Simulation summary

Compound; Symmetry; Method; Magnetic moment [μB per atom]
orthorhombic HfPd; Cmcm; DFT-r2SCAN; 0.00
monoclinic Na2ZnGeO4; Pc; DFT-r2SCAN; 0.00
Th4CN3; Pm-3m; DFT-r2SCAN; 0.00
rhombohedral LaZrN2; R-3m; DFT-r2SCAN; 0.00